compound	symmetry	system	method	only stable charge [e]
ordered Mg0.25Zn0.75Se	P-43m, #215	substitutional Be on the Mg site, ordered alloy	r²SCAN with HSE06 band edges	0.00